First-principles data

We ran G₀W₀@r2SCAN on K5Ag6TbCu2F32 [P2] (start: r²SCAN) (remark: 4f levels left out) and found that its minimum direct G0W0 band gap (r2SCAN starting point) is 5.65 eV and its difference between the direct and fundamental band gaps (G0W0 from r2SCAN) is 0.00 eV.

We ran G₀W₀@r2SCAN on phosphoric anhydride [R3] and found that its minimum direct G0W0 band gap (r2SCAN starting point) is 10.14 eV and its difference between the direct and fundamental band gaps (G0W0 from r2SCAN) is 0.13 eV.

When GeS2 [F222] (start: r²SCAN) is calculated with G₀W₀@r2SCAN, the minimum direct G0W0 band gap (r2SCAN starting point) is 5.08 eV and the difference between the direct and fundamental band gaps (G0W0 from r2SCAN) is 0.03 eV.

When Rb2W2O3(O2)4·3H2O [P-1] is calculated with G₀W₀@r2SCAN, the minimum direct G0W0 band gap (r2SCAN starting point) is 6.28 eV and the difference between the direct and fundamental band gaps (G0W0 from r2SCAN) is 0.01 eV.